Simulation summary

We ran r2SCAN+rVV10 on one H atom on free-standing monolayer 1H-WS2 with one S vacancy in the upper face (remark: r2SCAN+rVV10 missed the one such barrier measured) and found that its energy relative to an adatom on the pristine sheet (at the transition state for passing through) is 0.30 eV. When a single Cl atom on freestanding graphene with a pore formed by removing one C₆ ring and replacing the 6 edge atoms with N is calculated with r2SCAN+rVV10 (remark: r2SCAN+rVV10 missed the one such barrier measured), the energy relative to an adatom on the pristine sheet (at the transition state for passing through) is 0.91 eV. We ran RPBE on r2SCAN+rVV10 geometries on one In atom on a free-standing 1H-WSe₂ monolayer with an Se tetravacancy, two adjacent sites vacant in both the top and bottom faces (remark: the same calculation in r2SCAN+rVV10 missed its lab check) and found that its energy relative to an adatom on the pristine sheet (at its deepest site) is -1.31 eV.